The reaction O-H* + Ru(acac)3 → O-Ru(acac)2* + Hacac (Ru(acac)3 = tris(acetylacetonato)ruthenium) on amorphous HfO2 with 6.7 OH per nm² (2.39 nm² cell, gas at 10 Pa) was studied in transition-state theory on rev-vdW-DF2//r2SCAN+rVV10 (remark: this method missed its lab check on sticking probabilities; one patch of a glass that a learned potential made), where its Arrhenius Ea of the reaction from the adsorbed state at 250 °C equals 1.30 eV, its log10[k(250 °C)/s⁻¹] for the adsorbed precursor state reacting equals 0.3, its common logarithm of the rate coefficient for the reverse process (per second) at 250 °C equals 7.2 and its log10 γ (γ = reaction probability per collision) at 250 °C equals -10.1. Within r2SCAN+rVV10, the reaction GeCl4 → GeCl3* + Cl* (with one of the surface's OH pulled off it and onto the Ge, so that the unit has no bond to the surface) on amorphous Al2O3 film surface with an areal OH density of 7.2/nm² (1.11 nm² surface unit cell) (remark: not checked against measurements; a product has no bond to the surface, and might desorb; one patch of a glass that a learned potential made; the slab has a lower form) is found to have a ΔE_rxn (separated reactants → adsorbed products) of -1.12 eV. Within transition-state theory on rev-vdW-DF2//r2SCAN+rVV10, the reaction Ru(acac)2(CO)2 → Ru(acac)2(CO)* + CO* (Ru(acac)2(CO)2 = bis(acetylacetonato)dicarbonylruthenium) at a full inhibitor layer of butanethiol (bound by BuSH → C4H9S* + ½ H2; 5.7 per nm²), less one molecule per cell, on Ru(0001) (clean surface) (in-plane cell area 1.57 nm², pressure of the gas 10 Pa) (remark: not checked against measurements; a higher saddle may lie on the way; from a constrained structure, not a true saddle; the inhibitors move aside, over an unknown barrier; with estimated vibrations) is found to have an Arrhenius Ea of the reaction from the adsorbed state at 250 °C of 2.97 eV, a log10[k(250 °C)/s⁻¹] for the adsorbed precursor state reacting of -17.2 and a log₁₀ of the forward reaction rate per surface site (s⁻¹) at 250 °C, back reaction ignored of -26.4. Within r2SCAN+rVV10, bis(N,N'-diisopropylacetamidinato)manganese adsorbed on a full inhibitor layer of aniline (bound by aniline → C6H6N* + ½ H2; 4.5 per nm²), less one molecule per cell, on clean (100)-oriented TiN surface (1.78 nm² surface unit cell) is found to have a shortest H···H distance between the molecule and an inhibitor of 2.11 angstrom, a vertical position of the precursor's Mn atom relative to the topmost non-hydrogen atom of the unperturbed layer, positive above of 2.9 angstrom and a net charge of the adsorbed molecule by Bader charge analysis of -0.01 e. Within r2SCAN+rVV10, the reaction Ta(NMe2)5 → Ta(NMe2)4* + NMe2* (Ta(NMe2)5 = pentakis(dimethylamido)tantalum) at a full inhibitor layer of aniline (bound by aniline → C6H6N* + ½ H2; 2.7 per nm²) on W(110) (clean surface) (1.48 nm² surface unit cell) (remark: not checked against measurements) is found to have an apparent barrier (transition state vs. separated reactants) of 1.78 eV, an activation barrier relative to the adsorbed state of 2.81 eV and a change in transition-state energy on inhibition, inhibited minus uninhibited, most favourable site on each surface of 4.33 eV. Dicarbonyl(cyclopentadienyl)(ethyl)ruthenium adsorbed on a full inhibitor layer of bis(dimethylamino)dimethylsilane (bound by SiMe2(NMe2)2 + H* → SiC4H12N* + C2H7N; 2.1 per nm²), less one molecule per cell, on amorphous SiO2 film surface with an areal OH density of 4.1/nm² (in-plane cell area 1.45 nm², pressure of the gas 10 Pa) was studied in transition-state theory on r2SCAN+rVV10 (remark: not checked against measurements; one patch of a glass that a learned potential made; the reference layer relaxed to a lower form; the slab has a lower form; with estimated vibrations), where its log10(equilibrium coverage) of the molecularly adsorbed species at 250 °C, as a fraction of sites and with reactions neglected equals -7.4. The reaction Hf(NMe2)4 → Hf(NMe2)3* + NMe2* (Hf(NMe2)4 = tetrakis(dimethylamido)hafnium) at a full inhibitor layer of butanoic acid (bound by nPrCOOH → C4H7O2* + ½ H2; 6.1 per nm²) on Cu(111) (clean surface) (1.48 nm² surface unit cell) was studied in rev-vdW-DF2//r2SCAN+rVV10 (remark: not checked against measurements; a lower path may exist; a structure isn't fully relaxed; from a constrained structure, not a true saddle; the inhibitors move aside, over an unknown barrier), where its apparent barrier (transition state vs. separated reactants) equals 5.89 eV and its activation barrier relative to the adsorbed state equals 6.40 eV. Within transition-state theory on r2SCAN+rVV10, the reaction Ru(dmbd)(CO)2* + H2 → Ru(dmbd)(CO)2(H2) (which leaves the surface) on hydroxylated monoclinic ZrO2(-111), with 4.5 bridging OH per nm², carrying the product of Ru(dmbd)(CO)3 → Ru(dmbd)(CO)2* + CO (in-plane cell area 1.33 nm², pressure of the gas 10 Pa) (remark: not checked against measurements) is found to have an Arrhenius Ea of the reaction from the adsorbed state at 250 °C of 0.79 eV, a log10 of the attempt frequency for reaction from the adsorbed state in s⁻¹ at 250 °C of 13.7, a log10[k(250 °C)/s⁻¹] for the adsorbed precursor state reacting of 6.2, a common logarithm of the rate coefficient for the reverse process (per second) at 250 °C of 9.4, an Arrhenius desorption energy E_des of the gaseous product, T = 250 °C of 0.58 eV and a log10 of the prefactor of desorption of the gaseous product in s⁻¹ at 250 °C of 17.7. The reaction [C6H17N2Si]* + Ru(tmm)(CO)3 → [C6H17N2Si]Ru(tmm)(CO)2* + CO (Ru(tmm)(CO)3 = tricarbonyl(trimethylenemethane)ruthenium) at a full inhibitor layer of bis(dimethylamino)dimethylsilane (bound by SiMe2(NMe2)2 → SiC6H17N2* + ½ H2; 2.0 per nm²) on Mo(110) (clean surface) (in-plane cell area 1.54 nm², pressure of the gas 10 Pa) was studied in transition-state theory on rev-vdW-DF2//r2SCAN+rVV10 (remark: not checked against measurements; an upper limit; from a constrained structure, not a true saddle; the true top may be higher; with estimated vibrations), where its log10[k(250 °C)/s⁻¹] for the adsorbed precursor state reacting equals -6.2.